ordered ZnSe$_{0.4}$Te$_{0.6}$ (Cm); DFT-r2SCAN; m$_e$*: 0.12 m0